Calculated properties

| compound | space group | theory | volume [Å³/atom] |
|---|---|---|---|
| SnHgSiO | R3m | DFT (PBE) | 24.0 |